{"compound": "Ti2Te3", "space_group": "C2/m, No. 12", "method": "HSE06", "remark": "doubtful: it includes the strain energy of another functional's geometry", "E_form [eV per atom]": -0.80}
{"compound": "MgSc4C2S", "space_group": "P-6m2", "method": "SCAN+rVV10", "remark": "doubtful: it includes the strain energy of another functional's geometry", "E_form [eV per atom]": -1.02}
{"compound": "ScAsO4 (scandium arsenate)", "space_group": "Cmcm, No. 63", "method": "SevenNet-l3i5 (machine-learned potential)", "E_form [eV per atom]": -2.21}
{"compound": "IrPt3Sb8", "space_group": "R-3, No. 148", "method": "r2SCAN+SOC", "E_form [eV per atom]": -0.47}